Sc2RuCu in P4/mmm by r2SCAN → imaginary dielectric function ε_2 (interband only) at 3 eV 12, imaginary dielectric function ε_2 (interband only) at 5 eV 9.0
HfZr2IrAg2Al3 in Amm2 by r2SCAN → bulk modulus 136 GPa
Tm2Te4O11 in C2/c by r2SCAN (remark: 4f levels left out) → hull distance 0.0 meV/atom, ρ_calc 7.08 g/cm^3, E_form (SOC) -2.007 eV atom⁻¹
Ba2CrSnO6 in I4/mmm by r²SCAN+U → electron effective mass in the ab plane 2.4 m_0, m_e*[001] 22 m_0
TiMn4Sn in F-43m by r2SCAN → unscreened plasma frequency 2.03 eV, Fermi-surface rms average of v_F 1.61 ×10⁵ m/s, product of electrical resistivity ρ and carrier mean free path λ 20.6 ×10⁻¹⁶ Ω m²
Pt5GeSi in P4/mmm by r2SCAN → absorption cross section per unit volume of a small sphere in water from 400 to 700 nm 9.3 μm²/μm³, absorption cross section per unit volume of a small sphere in water from 700 to 1350 nm 1.8 μm²/μm³
CaPt2Au4 in I4/mmm by r2SCAN → shear modulus of elasticity 36.9 GPa, Young's modulus of elasticity 102 GPa, Poisson's ratio σ 0.38, ρ_calc 15.6 g/cm^3, bulk modulus B 145 GPa, universal anisotropy index (5G_V/G_R + K_V/K_R − 6) 1.2
NaCu3MnS4 in P-43m by r2SCAN → reflectance (λ = 450 nm) 28 %, reflectance (λ = 550 nm) 17 %, reflectance (λ = 633 nm) 15 %, reflectance (λ = 650 nm) 16 %
Ag2CdZn3Ga2S8 in P1 by r2SCAN → electron DOS effective mass 0.19 m_0, 300 K effective density of conduction-band states N_C 2.1e+18 cm^-3, energy separation to the next conduction band 1.09 eV, effective hole mass 1.3 m_0, hole density-of-states effective mass 1.6 m_0, effective density of states at the valence band edge at 300 K 4.9e+19 cm^-3
Cu2AsO4 in I41/amd by r2SCAN → calculated band gap of the insulating spin channel 0.91 eV
LaPdGa in Pnma by r2SCAN → density of states at the Fermi level 0.45 per eV per atom
La6Zn5Ge in Cmmm by r2SCAN → imaginary dielectric function ε_2 (interband only) at 0.5 eV 61, imaginary dielectric function ε_2 (interband only) at 0.75 eV 34, imaginary dielectric function ε_2 (interband only) at 1 eV 38, imaginary dielectric function ε_2 (interband only) at 1.25 eV 37, imaginary dielectric function ε_2 (interband only) at 1.5 eV 31, imaginary dielectric function ε_2 (interband only) at 2 eV 21
Sr2PtAu in Amm2 by r2SCAN → bulk modulus 50 GPa
Sc2SnO2 in I4/mmm by r2SCAN → unscreened plasma frequency 5.42 eV, Fermi-surface rms average of v_F 10.6 ×10⁵ m/s, product of electrical resistivity ρ and carrier mean free path λ 19.7 ×10⁻¹⁶ Ω m², ħω_p,min 0.57 eV, largest principal plasma frequency 6.62 eV, ρλ product along the best axis 13.2 ×10⁻¹⁶ Ω m²
Sr3NbN3 in P63/m by r²SCAN shifted to the HSE06 gap → long-wavelength refractive index 2.75, electronic part of the relative permittivity (ε_el) 7.55, real refractive index (589 nm) 2.32, double refraction at long wavelengths 0.883, birefringence Δn at 589 nm 0.486, threshold energy for direct absorption of 1 per micrometer 1.50 eV
Ba3Bi2 in P-3m1 by r²SCAN+rVV10 → conduction-band effective mass 0.40 m_0
Tl3Bi2SbTe6 in C2/m by r²SCAN with spin–orbit coupling → r2SCAN gap with SOC 0.14 eV
Ru2GaAl in P4/mmm by r2SCAN → bulk modulus 226 GPa
ZnNi2O4 in I41/a by r²SCAN+U shifted to the HSE06 gap → ordinary index n_o at 589 nm (E ⊥ c) 3.70, refractive index at 589 nm for light polarized along c 3.31
SrCuScTe3 in P21/m by r²SCAN+rVV10 → pressure coefficient of the band gap dE_g/dP -20.7 meV/GPa, calculated bandgap volume deformation potential α_V 0.90 eV, calculated volume deformation potential of the minimum direct band gap 0.90 eV, bulk modulus B 43.2 GPa
IrSn2 in Cmce by r2SCAN → Fermi-level DOS including spin-orbit effects 0.29 per eV per atom
Ti3TaTe8 in R-3m by r²SCAN+rVV10 → bulk modulus 31 GPa
YMgAl in P63/mmc by r2SCAN → mean Y Bader volume 18.5 Å^3, mean Mg Bader volume 8.8 Å^3, mean Al Bader volume 41.4 Å^3
AgMgCrF6 in P-31c by r²SCAN+U → Curie point temperature 0.82 K, mean-field transition temperature T_MF 1.1 K, paramagnetic Curie temperature θ_p 1.1 K, magnon bandwidth 0.26 meV, spin-wave exchange stiffness D 0.84 meV Å², exchange stiffness A 0.01 pJ/m
RhHg2 in P4/mmm by r2SCAN → spectral position of the reflectivity minimum 440 nm, reflectivity at the dip wavelength 32 %
YSc3Pt4 in P4/mmm by r2SCAN → reflectance (λ = 450 nm) 22 %, reflectance (λ = 550 nm) 54 %, reflectance (λ = 633 nm) 59 %, reflectance (λ = 650 nm) 60 %
VRh2Cu in Fm-3m by r2SCAN → reflectance (λ = 450 nm) 71 %, reflectance (λ = 550 nm) 72 %, reflectance (λ = 633 nm) 65 %, reflectance (λ = 650 nm) 66 %
Rb4Ag2SbP in Amm2 by r²SCAN+rVV10 → hull distance 8 meV/atom, atomisation energy per atom 2.43 eV atom⁻¹, ρ_calc 4.37 g/cm^3, E_form (SOC) -0.433 eV atom⁻¹
Cs2SrTiCl6 in Fm-3m by HSE06 → calculated E_g^dir 2.76 eV
Li2Sc2PdPtAl2 in P-4m2 by r2SCAN → imaginary dielectric function ε_2 (interband only) at 0.5 eV 19, imaginary dielectric function ε_2 (interband only) at 0.75 eV 5.8, imaginary dielectric function ε_2 (interband only) at 1 eV 3.2, imaginary dielectric function ε_2 (interband only) at 1.25 eV 2.4, imaginary dielectric function ε_2 (interband only) at 1.5 eV 2.0, imaginary dielectric function ε_2 (interband only) at 2 eV 19
YGaO3 in R-3c by r²SCAN shifted to the HSE06 gap → threshold energy for direct absorption of 1 per micrometer 5.95 eV, calculated energy difference ΔE (absorption onset minus band gap) 0.03 eV, threshold energy for direct absorption of 10 per micrometer 6.76 eV, direct absorption coefficient at 589 nm 0.00 per μm, theoretical maximum power conversion efficiency of a 0.5 μm thick solar cell from direct absorption 0.0 %
Rb2LaPaTe4 in P2/m by r²SCAN+rVV10 → 5d-projected local density of states at the Fermi level per eV per lanthanum atom 0.31, 4f-projected local density of states at the Fermi level per eV per lanthanum atom 0.045, 6d-projected local density of states at the Fermi level per eV per protactinium atom 0.47, 5f-projected local density of states at the Fermi level per eV per protactinium atom 1.11, 5s-projected local density of states at the Fermi level per eV per tellurium atom 0.002, 5p-projected local density of states at the Fermi level per eV per tellurium atom 0.037